Computed values

At the ωB97M-V/C-PCM//B3LYP-D4 level, aqueous-phase Ge–Si bond scission in the SiGe cluster model Ge(SiH3)(OH)2-SiH3 by HO2⁻ without O–O cleavage in the anion (microsolvated by 3 extra waters, 1 mol/L etchant, associative route) (remark: this method missed its lab check; the change with temperature is unreliable; ωB97M-V's barriers for Ge and SiGe are far above those from measured etch rates) shows a log10(k_Eyring/s⁻¹) per bond at 80 °C with 1 mol/L etchant of -1.0.

At the r²SCAN-D4/SMD//B3LYP-D4 level, B-O bond cleavage in [BF2(OH)-OH]⁻ by HF in aqueous solution (dissociative reaction path, 1 M etchant, 3 added explicit waters) (remark: this method missed its lab check; the change with temperature is unreliable; rough, as its top isn't a saddle) shows a log10(k_Eyring/s⁻¹) per bond at 80 °C with 1 mol/L etchant of 3.7.

According to PBE0-D3(BJ)/SMD//B3LYP-D4, HF-induced Si–Si bond scission in the silicon model cluster Si(SiH3)2(OH)–SiH3 in the aqueous phase (microsolvated by 2 extra waters, 1 mol/L etchant, associative route) (remark: this method missed its lab check; the change with temperature is unreliable) has a log10(k_Eyring/s⁻¹) per bond at 80 °C with 1 mol/L etchant of -4.8.

At the PBE0-D3(BJ)/SMD//B3LYP-D4 level, the aqueous cleavage of the Ti-N bond of Ti(OH)3-NHTi(OH)3 (a cluster model of the oxidised surface of a nitride of Ti) by HO2⁻ (keeping its O-O bond) (pathway with the entering group first bound to the metal, at 1 M etchant with 3 more explicit waters) (remark: this method missed its lab check; the change with temperature is unreliable; a lower path may exist; the metal has fewer neighbors than in many solids, so may react far more easily than its film; the metal may hold too few waters; ωB97M-V's barriers on metals are below measured ones; forms with a further bridge, which can be much lower, were left out) shows a log10(k_Eyring/s⁻¹) per bond at 80 °C with 1 mol/L etchant of 7.9.

According to ωB97M-V/C-PCM//B3LYP-D4, the aqueous cleavage of the Si-O bond of Si(OH)2-O in the ring Si(OH)2O(Si(OH)2O) (a cluster model of strained SiO2) by F⁻ (microsolvated by 3 extra waters, 1 mol/L etchant, associative route) (remark: this method missed its lab check; the change with temperature is unreliable) has a log10(k_Eyring/s⁻¹) per bond at 80 °C with 1 mol/L etchant of 8.9.

At the r²SCAN-D4/SMD//B3LYP-D4 level, HO2⁻-mediated Ge–Ge bond oxidation of the Ge model cluster GeH(GeH3)2–GeH3 in water (+3 explicit H2O, 1 M etchant, 1-step oxidation) (remark: this method missed its lab check; the change with temperature is unreliable; ωB97M-V's barriers for Ge and SiGe are far above those from measured etch rates) shows a log10(k_Eyring/s⁻¹) per bond at 80 °C with 1 mol/L etchant of -0.5.

According to r²SCAN-D4/SMD//B3LYP-D4, the aqueous oxidation of the Si-Si bond of Si(GeH3)2(OH)-SiH3 (a cluster model of SiGe) by HO2⁻ (extra explicit H2O: 3, etchant: 1 mol/L, reaction type: multistep oxidation) (remark: this method missed its lab check; the change with temperature is unreliable) has a log10(k_Eyring/s⁻¹) per bond at 80 °C with 1 mol/L etchant of 6.6.

At the ωB97M-V/C-PCM//B3LYP-D4 level, the aqueous cleavage of the V-O bond of VO(OH)2-OVO(OH)2 (a cluster model of V2O5) by F⁻ (3 further explicit waters, etchant at 1 mol/L, a path on which the metal first binds the new group) (remark: this method missed its lab check; the change with temperature is unreliable; the metal has fewer neighbors than in many solids, so may react far more easily than its film; the metal may hold too few waters; ωB97M-V's barriers on metals are below measured ones; forms with a further bridge, which can be much lower, were left out) shows a log10(k_Eyring/s⁻¹) per bond at 80 °C with 1 mol/L etchant of 6.9.

At the r²SCAN-D4/SMD//B3LYP-D4 level, the Si-O bond-breaking step for hydridosilsesquioxane (cluster model SiH3-OSiH3) reacting with OH⁻ in water (microsolvated by 3 extra waters, 1 mol/L etchant, associative route) (remark: this method missed its lab check; the change with temperature is unreliable; rough, as its top isn't a saddle) shows a log10(k_Eyring/s⁻¹) per bond at 80 °C with 1 mol/L etchant of 6.3.

According to LC-ωPBE-D3(BJ)/SMD//B3LYP-D4, the breaking of the silicon-silicon bond in Si(SiH3)(OH)F-SiH3 (a molecular model of silicon) by the OH⁻ ion in water (microsolvated by 3 extra waters, 1 mol/L etchant, associative route) (remark: this method missed its lab check; the change with temperature is unreliable) has a log10(k_Eyring/s⁻¹) per bond at 80 °C with 1 mol/L etchant of 6.2.

At the PBE0-D3(BJ)/SMD//B3LYP-D4 level, the aqueous oxidation of the Si-Si bond of Si(SiH3)(OH)2-SiH3 (a cluster model of silicon) by H2O2 with H3O⁺ (multi-step oxidation pathway, 3 extra explicit waters, 1 mol L⁻¹ pre-associated etchant) (remark: this method missed its lab check; the change with temperature is unreliable) shows a log10 of the Eyring rate constant per bond (s⁻¹) at 80 °C and 1 M preassociated etchant of -0.3.

At the PBE0-D3(BJ)/SMD//B3LYP-D4 level, the aqueous cleavage of the Si-O bond of Si(OH)3-OGa(OH)2(H2O) (a cluster model of a silicate of Ga) by acid hydrolysis with H3O⁺ (3 further explicit waters, etchant at 1 mol/L, associative path) (remark: this method missed its lab check; the change with temperature is unreliable; the metal has fewer neighbors than in many solids, so may react far more easily than its film; the metal may hold too few waters; forms with a further bridge, which can be much lower, were left out) shows a log10(k_Eyring/s⁻¹) per bond at 80 °C with 1 mol/L etchant of 3.4 and a log10(k_Eyring/s⁻¹) per bond at 160 °C with 1 mol/L etchant of 2.9.

According to LC-ωPBE-D3(BJ)/SMD//B3LYP-D4, the aqueous cleavage of the Si-Cl bond of Si(OSiH3)3-Cl (a cluster model of SiO2 with leftover Cl) by water (3 further explicit waters, in pure water, direct path with no adduct) (remark: this method missed its lab check; the change with temperature is unreliable) has a log₁₀(k_TST/s⁻¹) per bond (pure H₂O, 80 °C) of 4.0 and a log₁₀(k_TST/s⁻¹) per bond (pure H₂O, 160 °C) of 4.2.

At the LC-ωPBE-D3(BJ)/SMD//B3LYP-D4 level, the aqueous cleavage of the Y-O bond of YCl2(H2O)-OY(OH)2(H2O) (a cluster model of Y2O3) by HCl (3 further explicit waters, etchant at 1 mol/L, its parts already together, a path on which the metal first binds the new group) (remark: this method missed its lab check; the change with temperature is unreliable; the metal has fewer neighbors than in many solids, so may react far more easily than its film; the metal may hold too few waters; ωB97M-V's barriers on metals are below measured ones; forms with a further bridge, which can be much lower, were left out) shows a log10 of the Eyring rate constant per bond (s⁻¹) at 80 °C and 1 M preassociated etchant of 3.0.

At the ωB97M-V/C-PCM//B3LYP-D4 level, the cleavage of the Si(OH)2-Si backbond by HF2⁻ in water on an edge of the H-capped Si10 cage model of Si(100) (microsolvated by 3 extra waters, 1 mol/L etchant, associative route) (remark: this method missed its lab check; the change with temperature is unreliable) shows a log10(k_Eyring/s⁻¹) per bond at 80 °C with 1 mol/L etchant of 3.5.

At the LC-ωPBE-D3(BJ)/SMD//B3LYP-D4 level, the aqueous cleavage of the Si-N bond of Si(OSiH3)(NH2)2-NHSiH3 (a cluster model of silicon oxynitride) by HF with H3O⁺ (3 further explicit waters, etchant at 1 mol/L, its parts already together, associative path) (remark: this method missed its lab check; the change with temperature is unreliable; probably overstates the barrier, as another protonated group would leave first; ωB97M-V's Si-N barriers are far below those from measured etch rates) shows a log10 of the Eyring rate constant per bond (s⁻¹) at 80 °C and 1 M preassociated etchant of 8.6.

At the PBE0-D3(BJ)/SMD//B3LYP-D4 level, Al–Sb bond cleavage in Al(OH)2(H2O)-SbH2 (a cluster model of AlSb) by HF in aqueous solution (pathway with the entering group first bound to the metal, at 1 M etchant with 3 more explicit waters) (remark: this method missed its lab check; the change with temperature is unreliable; the metal has fewer neighbors than in many solids, so may react far more easily than its film; the metal may hold too few waters; ωB97M-V's barriers on metals are below measured ones) shows a log10(k_Eyring/s⁻¹) per bond at 80 °C with 1 mol/L etchant of 6.6.

According to LC-ωPBE-D3(BJ)/SMD//B3LYP-D4, the Si–H bond-breaking reaction of Si(OH)3-H with HF in water (microsolvated by 3 extra waters, 1 mol/L etchant, associative route) (remark: this method missed its lab check; the change with temperature is unreliable) has a log10(k_Eyring/s⁻¹) per bond at 80 °C with 1 mol/L etchant of 0.2.

According to ωB97M-V/C-PCM//B3LYP-D4, HCl-induced Si–Si bond scission in the silicon model cluster Si(SiH3)F2–SiH3 in the aqueous phase (associative route in 1 M pre-associated etchant with 3 extra explicit solvent waters) (remark: this method missed its lab check; the change with temperature is unreliable) has a log10 of the Eyring rate constant per bond (s⁻¹) at 80 °C and 1 M preassociated etchant of -6.7.

At the LC-ωPBE-D3(BJ)/SMD//B3LYP-D4 level, Si-Sn bond oxidation in SiGeSn (modeled as a Si(OH)3-SnH3 cluster) by peracetic acid (PAA) in aqueous solution (extra explicit H2O: 3, etchant: 1 mol/L, reaction type: multistep oxidation) (remark: this method missed its lab check; the change with temperature is unreliable) shows a log10(k_Eyring/s⁻¹) per bond at 80 °C with 1 mol/L etchant of -1.4.

According to LC-ωPBE-D3(BJ)/SMD//B3LYP-D4, the reaction in which HO2⁻ in water oxidizes the silicon–silicon bond of the Si model cluster SiH(SiH3)2-SiH3 (extra explicit H2O: 3, etchant: 1 mol/L, reaction type: multistep oxidation) (remark: this method missed its lab check; the change with temperature is unreliable) has a log10(k_Eyring/s⁻¹) per bond at 80 °C with 1 mol/L etchant of 2.2.

At the r²SCAN-D4/SMD//B3LYP-D4 level, the reaction in which HF2⁻ cleaves the Zr–N bond of Zr(OH)3-NH2, a model fragment of an oxidised zirconium nitride surface, in an aqueous medium (pathway with the entering group first bound to the metal, at 1 M etchant with 3 more explicit waters) (remark: this method missed its lab check; the change with temperature is unreliable; the metal has fewer neighbors than in many solids, so may react far more easily than its film; the metal may hold too few waters; ωB97M-V's barriers on metals are below measured ones) shows a log10(k_Eyring/s⁻¹) per bond at 80 °C with 1 mol/L etchant of 6.7.

According to PBE0-D3(BJ)/SMD//B3LYP-D4, the aqueous cleavage of the Y-O bond of Y(OH)2(H2O)-OSi(OH)3 (a cluster model of a silicate of Y) by HCl (3 further explicit waters, etchant at 1 mol/L, its parts already together, a path on which the metal first binds the new group) (remark: this method missed its lab check; the change with temperature is unreliable; the metal has fewer neighbors than in many solids, so may react far more easily than its film; the metal may hold too few waters; ωB97M-V's barriers on metals are below measured ones; forms with a further bridge, which can be much lower, were left out) has a log10 of the Eyring rate constant per bond (s⁻¹) at 80 °C and 1 M preassociated etchant of 7.2.

According to r²SCAN-D4/SMD//B3LYP-D4, the aqueous oxidation of the Ge-Si bond of GeH3-SiH3 (a cluster model of SiGe) by peracetic acid (3 further explicit waters, etchant at 1 mol/L, one-step oxidation) (remark: this method missed its lab check; the change with temperature is unreliable; ωB97M-V's barriers for Ge and SiGe are far above those from measured etch rates) has a log10(k_Eyring/s⁻¹) per bond at 80 °C with 1 mol/L etchant of 0.8.